an Al vacancy near the Si3N4/Al0.25Ga0.75N interface, polar faces of Al0.25Ga0.75N (d = 3.9 Å from interface 2 into Al0.25Ga0.75N, (000-1) N-face of Al0.25Ga0.75N abutting Si3N4, NN: 4 N) was studied in HISS (remark: one site in one model; shallow levels aren't counted; a nearby site is lower; a lower state of another sort isn't counted; the defect moves or rebonds away from this site), where its most stable defect charge state with the Fermi energy at the valence-band maximum of Al0.25Ga0.75N equals 3 e and its equilibrium charge state with EF at the conduction band edge of Al0.25Ga0.75N equals -3 e.
an O vacancy near the SiO2/Al0.25Ga0.75N interface, polar faces of Al0.25Ga0.75N (d = 5.6 Å into a-SiO2 from the metal-polar (0001) Al0.25Ga0.75N interface (#1), 2 Si nearest neighbours) was studied in HSE (remark: one site in one model; shallow levels aren't counted), where its most stable defect charge state with the Fermi energy at the valence-band maximum of Al0.25Ga0.75N equals 2 e and its equilibrium charge state with EF at the conduction band edge of Al0.25Ga0.75N equals 0.00 e.